Computed values

Crystal & Case & Functional & Remark & Initial-state C 1s binding-energy shift caused by the defect (one atom 0.5 Å from the defect's centre) [eV] & Initial-state C 1s binding-energy shift caused by the defect (mean over 2 atoms 1.6 Å from the defect's centre) [eV] & Initial-state C 1s binding-energy shift caused by the defect (one atom 1.7 Å from the defect's centre) [eV] & Initial-state Si 2p binding-energy shift caused by the defect (mean over 4 atoms 3.0 Å from the defect's centre, the lower in value of 2 sorts there) [eV] & Initial-state Si 2p binding-energy shift caused by the defect (mean over 2 atoms 3.0 Å from the defect's centre, the higher in value of 2 sorts there) [eV] & Initial-state Si 2p binding-energy shift caused by the defect (one atom 3.1 Å from the defect's centre, the lower in value of 2 sorts there) [eV] \\
\hline
SiO$_{2}$/4H-SiC stack with (0001) and (000-1) interfaces (model 4) & Si vacancy (charge +2; 3.9 Å into the 4H-SiC from the interface at the C face (000-1) of 4H-SiC; nearest its centre are C at 0.5 Å, C at 1.6 Å and C at 1.6 Å) in a stack & PBEsol on HSE06 geometries & atoms' shifts narrowly missed their lab check; one small model of the interface; atoms move off their sites & 4.29 & 1.86 & 1.81 & 0.86 & 0.92 & 0.95 \\